DFT results

[DFT-PBEsol] lone W adatom at a step of Cu(100) whose edge runs along a close-packed row (remark: the same calculation in r2SCAN+rVV10 missed its lab check on barriers; the adatom is metastable, as it's lower once it enters or rearranges the surface; functionals disagree on its spin): upper-terrace diffusion barrier (hopping) = 0.419 eV, diffusion barrier for hopping along the lower step edge = 0.482 eV, descent saddle-point energy for the hop mechanism, relative to the upper-edge adsorption site = 1.426 eV, excess energy of the hop-down transition state over the terrace-hop transition state = 1.125 eV, interlayer diffusion barrier by the exchange (push-out) mechanism, from the upper step edge = 0.270 eV, ΔEES for the exchange mechanism, ETS(descent) − ETS(terrace) = -0.031 eV
[RPBE] homoepitaxial Ru adatom at the A step of Ru(0001) (square microfacet, Bi in every third edge site) (remark: the same calculation in r2SCAN+rVV10 missed its lab check on barriers; the adatom is metastable, as it's lower once it enters or rearranges the surface; functionals disagree on its spin; the added element's arrangement is assumed): upper-terrace diffusion barrier (hopping) = 0.686 eV, diffusion barrier for hopping along the lower step edge = 1.498 eV, descent saddle-point energy for the hop mechanism, relative to the upper-edge adsorption site = 0.784 eV, excess energy of the hop-down transition state over the terrace-hop transition state = 0.421 eV, interlayer diffusion barrier by the exchange (push-out) mechanism, from the upper step edge = 0.431 eV, ΔEES for the exchange mechanism, ETS(descent) − ETS(terrace) = 0.068 eV
[RPBE] one adsorbed Mo atom at a step along the close-packed direction of Mo(110) with an alternating Mo–Al edge (remark: the same calculation in r2SCAN+rVV10 missed its lab check on barriers; the adatom is metastable, as it's lower once it enters or rearranges the surface; the added element's arrangement is assumed): upper-terrace diffusion barrier (hopping) = 0.580 eV, diffusion barrier for hopping along the lower step edge = 0.673 eV, descent saddle-point energy for the hop mechanism, relative to the upper-edge adsorption site = 1.943 eV, excess energy of the hop-down transition state over the terrace-hop transition state = 1.734 eV, interlayer diffusion barrier by the exchange (push-out) mechanism, from the upper step edge = 0.655 eV, ΔEES for the exchange mechanism, ETS(descent) − ETS(terrace) = 0.446 eV
[RPBE] lone Rh adatom at a step of Ir(100) whose edge runs along a close-packed row (remark: the same calculation in r2SCAN+rVV10 missed its lab check on barriers): upper-terrace diffusion barrier (hopping) = 0.913 eV, diffusion barrier for hopping along the lower step edge = 0.816 eV, descent saddle-point energy for the hop mechanism, relative to the upper-edge adsorption site = 1.207 eV, excess energy of the hop-down transition state over the terrace-hop transition state = 0.256 eV, interlayer diffusion barrier by the exchange (push-out) mechanism, from the upper step edge = 1.438 eV, ΔEES for the exchange mechanism, ETS(descent) − ETS(terrace) = 0.487 eV
[r²SCAN+rVV10] one adsorbed Rh atom at an A-type step (square microfacet) of Rh(111) with an alternating Rh–Co step edge (remark: this method missed its lab check on barriers; the added element's arrangement is assumed): upper-terrace diffusion barrier (hopping) = 0.123 eV, diffusion barrier for hopping along the lower step edge = 0.801 eV, descent saddle-point energy for the hop mechanism, relative to the upper-edge adsorption site = 0.727 eV, excess energy of the hop-down transition state over the terrace-hop transition state = 0.398 eV, interlayer diffusion barrier by the exchange (push-out) mechanism, from the upper step edge = 0.214 eV, ΔEES for the exchange mechanism, ETS(descent) − ETS(terrace) = -0.114 eV